We ran DFT-r2SCAN on interstitial H at the (110) twin boundary in monoclinic HfO2 (most stable interstitial site, charge +1, one solute atom per 1.15 nm²) (remark: not checked against measurements; no finite-size charge correction) and found that its energy of the segregated solute minus that of the solute at an interstitial site in bulk HfO$_{2}$ is -0.25 eV.
We ran r2SCAN+rVV10 on the reaction O-H* + TaCl5 → O-TaCl4* + HCl (first ligand exchange) on hydroxylated m-ZrO$_{2}$(-111) with 4.5 bridging OH groups per nm² (1.33 nm² cell) (remark: this method missed its lab check on barriers; the saddle covers only part of the step) and found that its transition state energy with respect to the isolated reactants is -2.21 eV and its overall barrier height, largest energy difference between any state and a later, higher one, counting desorption is 1.13 eV.
We ran optB88-vdW//rev-vdW-DF2 on Co/Si-terminated CoSi$_{2}$(110) with adsorbed cyclo-C(CCH$_{2}$)CHCHCHCH (remark: the same calculation in rev-vdW-DF2 missed its lab check on binding energies) and found that its adsorption free energy in the harmonic approximation at 200 °C and 10 Pa is -1.26 eV, its adsorption free energy in the harmonic approximation at 300 °C and 10 Pa is -0.94 eV and its adsorption free energy in the harmonic approximation at 400 °C and 10 Pa is -0.62 eV.
When the H–Zn complex (H$_{\mathrm{i}}$–Zn$_{\mathrm{Ga}}$) in β-gallium oxide (C2/m, no. 12) (charge +1, spin 1/2, on the Ga site with 4 O at a mean 1.84 Å, about C1 symmetry, nucleus: Ga with 4 O at 1.81 to 1.91 Å, 1.91 Å from the atom with the most spin) is calculated with DFT-HSE06 (remark: the isotropic part lacks core polarization), the gallium-69 hyperfine parameter along the principal axis of weakest coupling is -63.4 MHz, the intermediate-magnitude principal value of the ⁶⁹Ga hyperfine tensor is -64.9 MHz and the principal value of A(⁶⁹Ga) with the greatest magnitude is -67.2 MHz.
We ran DFT-PBEsol on the band of the antisymmetric B-H stretch of BH2 bonded to B and N (2 modes per cell) at the reacting site after the step N-H* + B2H6 → N-B2H5* + H2 on β-Si3N4(0001) with 6.0 NH2 and 6.0 NH per nm² (1.5 nm² cell) (remark: the product may have lower forms) and found that its average length of the stretching bonds is 1.210 Å.
When a Rh dopant on an In site in bixbyite indium oxide (charge +1, spin 1/2, on the In site with 6 O at a mean 2.18 Å, about Ci symmetry, nucleus: O with 1 Rh at 2.00 Å and 3 In at 2.21 to 2.28 Å, 2.0 Å from the atom with the most spin, mean of 2 alike) is calculated with PBEsol on HSE06 geometries, the isotropic hyperfine parameter a for ¹⁷O is -1.95 MHz, the ¹⁷O anisotropic HFCC A$_{aniso}$ (A∥ = A$_{iso}$ + 2A_aniso) is -7.16 MHz, the ¹⁷O quadrupolar coupling constant C$_{Q}$ is -3.92 MHz and the Voronoi spin population of the atom is 0.044 electrons.
We ran r2SCAN+rVV10 with HSE06 band edges on a Bi dopant on a Se site in Ge$_{4}$Se$_{3}$S (P-1, no. 2) (an ordered alloy, on the 2i site with 3 Ge neighbours at a mean 2.57 Å, in the growth that favours it most, with chemical potentials relative to the elements of -0.37 eV for Bi and -0.48 eV for Se) (remark: not checked against measurements) and found that its formation energy in the +3 charge state with the Fermi level at the valence band maximum is 2.13 eV, its formation energy in the 0 charge state with the Fermi level at the valence band maximum is 2.01 eV, its formation energy in the -1 charge state with the Fermi level at the valence band maximum is 2.33 eV and its defect formation enthalpy with the Fermi energy at midgap is 1.60 eV.
When interstitial Pd in FeSi-type ruthenium monosilicide (P2$_{1}$3, no. 198) is calculated with DFT-r2SCAN (remark: the spin is unsure; a lower state may be missing), the number of unpaired electrons per defect of charge 0 is 0.0, the number of unpaired electrons per defect of charge -1 is 1 and the Pd site-projected magnetic moment inside the PAW augmentation sphere, defect charge -1 is -0.01 μ_B.
When Mn on Si's site in zinc-blende SiGe (F-43m) (an ordered alloy, charge +1, spin 1, about Td symmetry, nucleus: Si with 4 Ge at 2.40 Å, 5.55 Å from the atom with the most spin, mean of 6 alike) is calculated with DFT-HSE06 (remark: may be spin-contaminated; the isotropic part lacks core polarization), the ²⁹Si A-tensor principal component of least magnitude is -0.37 MHz, the ²⁹Si A-tensor principal component of second-largest magnitude is -0.44 MHz and the ²⁹Si principal hyperfine coupling constant of largest magnitude is -1.15 MHz.
When wurtzite Al$_{0.67}$Sc$_{0.33}$N(0001) sandwiched between short-circuited Co(0001) electrodes (8 cation planes thick, ordered alloy with zigzag chains of the rarer cation, hcp Co strained to fit the film, abrupt single-domain model) is calculated with r2SCAN+rVV10 (remark: not checked against measurements; an electrode reconstructed), the mid-film out-of-plane polarization as a fraction of the bulk value is 101 %.
When a one-layer AgGaP$_{2}$S$_{6}$ sheet adopting the CuInP$_{2}$S$_{6}$ structure (relaxed from a polar start) is calculated with PBEsol with spin-orbit coupling (remark: not checked against measurements; it has no polar well), the E$_{v}$(K) vs. top-surface vacuum level is -5.732 eV and the E$_{C}$(Γ) − E$_{vac}$,top is -4.354 eV.
We ran DFT-HSE06 on Ni on Ge's site in Ge4SeS3 (P-1) (an ordered alloy, on the 2i site with 3 S neighbours at a mean 2.44 Å) (remark: this method missed its lab check on levels) and found that its emission linewidth at 300 K for electron capture by the 0 charge state is 0.30 eV.